First-principles data

Task: estimate the PBEsol result for neutral H at an interstitial site (H(i)) in CdMgSe3Zn (P6_3mc, #186) (pure-element reservoirs, 36-atom supercell).
Answer: formation energy E_f 1.9 eV

Task: estimate the DD-RSH-CAM result for a substitutional Be impurity at the Al site (Be(Al)) in 3R-AlCuO2 (1 out of 7) (remark: doubtful: the run may have ended in a false, metastable or unconverged electronic or spin state).
Answer: calculated largest Eg near the Fermi energy 0.782 eV, calculated HOMO-LUMO energy gap ΔEHL 0.000 eV and largest local spin magnetic moment μ_spin 0.328 μB